Computed values

| Formula | Symmetry | System | Theory | Remark | Result |
|---|---|---|---|---|---|
| Cr<sub>3</sub>Si | Pm-3n | chromium-site cadmium, 1 out of 24 | PBEsol | - | DOS within ~0.4 eV of E<sub>F</sub> 0.747 states/eV per atom |
| NiIn<sub>3</sub> | P4<sub>2</sub>/mnm | indium-site cadmium (6-fold site), 1 out of 24 | HSE06 | - | DOS within ~0.4 eV of E<sub>F</sub> 0.374 states/eV per atom |
| filled skutterudite EuFe<sub>4</sub>Sb<sub>12</sub> | - | neutral iron self-interstitial, supercell of 34 atoms | PBEsol | not the ground state | DOS within ~0.4 eV of E<sub>F</sub> 0.799 states/eV per atom; spin polarisation of the electronic states near the Fermi level 28.83 %; net spin magnetization integrated over the cell 17.87 μ_B; largest single-site spin moment (m<sub>max</sub>) 6.827 μ_B |
| Sc<sub>2</sub>BiS | R-3m | bismuth-site tungsten, 1 out of 7 | HISS | - | DOS within ~0.4 eV of E<sub>F</sub> 0.415 states/eV per atom |
| HfNbCr<sub>4</sub> | F-43m | - | r2SCAN+rVV10 | - | DOS within ~0.4 eV of E<sub>F</sub> 0.661 states/eV per atom |
| SrZn<sub>2</sub> | P6<sub>3</sub>/mmc | zinc-site aluminum (6-fold site), 1 out of 24 | r²SCAN | - | DOS within ~0.4 eV of E<sub>F</sub> 0.463 states/eV per atom |
| Ti<sub>12</sub>CuNi<sub>3</sub> | I4/mmm | - | HSE06 | - | DOS within ~0.4 eV of E<sub>F</sub> 0.843 states/eV per atom |
| SrPd4Bi2 | I4/mcm | neutral H interstitial, 28-atom cell | r²SCAN | - | DOS within ~0.4 eV of E<sub>F</sub> 0.451 states/eV per atom |
| PbO<sub>2</sub> | Pnma | lead-site manganese, 1 out of 8 | HSE06 | - | DOS within ~0.4 eV of E<sub>F</sub> 0.040 states/eV per atom; spin polarisation of the electronic states near the Fermi level 49.31 %; net spin magnetization integrated over the cell 3 μ_B; largest single-site spin moment (m<sub>max</sub>) 2.720 μ_B |
| BaCaMgAu<sub>2</sub> | I-4m2 | neutral calcium vacancy, supercell of 25 atoms | LDA | - | DOS within ~0.4 eV of E<sub>F</sub> 0.578 states/eV per atom |
| Ta<sub>4</sub>SiSe<sub>8</sub> | F-43m | silicon-site antimony, 1 out of 4 | HSE06 | - | DOS within ~0.4 eV of E<sub>F</sub> 0.452 states/eV per atom |
| NbPt<sub>2</sub>Al<sub>5</sub> | Fmmm | - | r2SCAN+rVV10+SOC | - | DOS within ~0.4 eV of E<sub>F</sub> 0.380 states/eV per atom |
| Y<sub>5</sub>TiN<sub>6</sub> | C2/m | nitrogen-site sulfur (site 1 of 2), 1 out of 18 | HSE06 | - | DOS within ~0.4 eV of E<sub>F</sub> 0.164 states/eV per atom |
| Fe2CoGe | F-43m | Mn substituting for Fe (next to 4 Co and 4 Fe), 1 in 16 | r²SCAN | - | DOS within ~0.4 eV of E<sub>F</sub> 0.644 states/eV per atom; spin polarisation of the electronic states near the Fermi level -33.34 %; net spin magnetization integrated over the cell 46.66 μ_B; largest single-site spin moment (m<sub>max</sub>) 3.119 μ_B |
| Zr<sub>3</sub>Ti<sub>2</sub>NbSn<sub>2</sub>Pb | Amm2 | - | LDA | - | DOS within ~0.4 eV of E<sub>F</sub> 0.770 states/eV per atom |
| Pt<sub>3</sub>Sn<sub>2</sub> | Cmcm | neutral hydrogen interstitial, supercell of 30 atoms | HSE06 | - | DOS within ~0.4 eV of E<sub>F</sub> 0.294 states/eV per atom |